Computed values

[DFT (PBEsol)] one adsorbed Zr atom on an Hf(0001) substrate: distance to the nearest Hf atom (at the easiest hop's saddle) = 2.65 Å, height above the clean surface's outermost atom (at the easiest hop's saddle) = 2.14 Å, magnitude of its Hirshfeld spin moment (at the easiest hop's saddle) = 0.28 μB
[DFT (r2SCAN)] a-In₂O₃, In atom (neighbours O at 2.10, 2.12, 2.16 and 2.21 Å; H at 1.90 Å; nearest metal In at 3.28 Å; 1.9 Å from the defect) at interstitial H (charge -1; as H on metal; nearest metals In at 1.9 Å, In at 2.0 Å, In at 2.8 Å, In at 3.0 Å and In at 3.3 Å) (remark: not checked against measurements; a learned potential made the glass; usually not the lowest form at this charge; without the cell's charged background, about 0.2 eV higher per unit of positive charge; with the core hole its sign may differ): initial-state In 1s binding-energy shift (relative to its element's mean in the defect-free film) = -0.13 eV, initial-state In 1s binding-energy shift (relative to the same atom without the defect) = -0.47 eV
[PW6B95-D3(BJ)//ωB97X-D3(BJ)] the gas-phase protolysis Hf(NH2)2F2 + NH3 → Hf(NH2)3F + HF (remark: the same calculation in ωB97M-V missed its lab check on transition metals' reaction enthalpies): reaction enthalpy at 298 K = 115.5 kJ/mol
[DFT (r2SCAN)] As dangling-bond centre with one As, one Ga and one In neighbour near the interface of Al₂O₃ and As-terminated In₀.₅Ga₀.₅As(001), 1.4 Å into the In0.5Ga0.5As from interface 2, the lower As-terminated (001) face of In0.5Ga0.5As against Al2O3, total charge 0, reaction: As-H → H in one of that atom's back bonds (remark: one path at one site in one model; the bonds that change differ from those named; the reactants have a lower arrangement; not checked against measurements): forward barrier = 0.55 eV, reaction energy (final less initial state) = -0.80 eV
[DFT (r2SCAN)] monoclinic ZrO2 in P21/c, As on O's site, on the O site with 4 Zr neighbours at a mean 2.21 Å, net spin 0 μB at charge +5 and 1 μB at charge +4, in a metastable form at charge +5 (remark: it has rearranged away from the named sites; one charge is never the lowest (negative U); an unsure charge correction; the host also self-traps holes; such energies were too low in their lab check): vertical photoionization energy (hole release from charge +5) = 3.43 eV
[DFT (r2SCAN)] amorphous indium gallium zinc oxide with an atomic ratio of In:Ga:Zn = 1:4:1, H atom (of a hydroxyl; nearest O at 0.980 and 1.98 Å; its O has Ga at 1.91 Å (which has 5 O), Ga at 1.95 Å (5 O)) at interstitial H (charge -1; as a hydroxyl; nearest metals Ga at 2.4 Å, Ga at 2.6 Å, Zn at 2.7 Å, Ga at 2.8 Å and In at 3.0 Å) (remark: such values missed their lab check, which had only other elements; a learned potential made the glass; it may ionize in a larger cell; metals trap two of the electrons, and in HSE06 such forms are almost never as stable as charge +1): quadrupole coupling C_Q of ²H = 0.250 MHz, field-gradient asymmetry η = 0.07
[r2SCAN-D4/SMD//B3LYP-D4] the aqueous cleavage of the Ti-O bond of Ti(OH)F2-OTi(OH)3 (a cluster model of TiO2) by HCl, 3 further explicit waters, etchant at 1 mol/L, its parts already together, a path on which the metal first binds the new group (remark: this method missed its lab check; the change with temperature is unreliable; the vibrations don't confirm a saddle; the metal has fewer neighbors than in many solids, so may react far more easily than its film; the metal may hold too few waters; ωB97M-V's barriers on metals are below measured ones; forms with a further bridge, which can be much lower, were left out): log10 of the Eyring rate per bond in s⁻¹ (80 °C, 1 mol/L of preassociated etchant) = 4.8
[r2SCAN+rVV10] HNMe2 adsorbed on bare rutile GeO2(110), molecular adsorption, coverage 0.93 nm⁻²: deformation energy of the surface = 0.67 eV, deformation energy of the adsorbate = 0.09 eV, interaction energy of the deformed adsorbate and surface = -3.14 eV, nonlocal dispersion term of the adsorption energy = -0.39 eV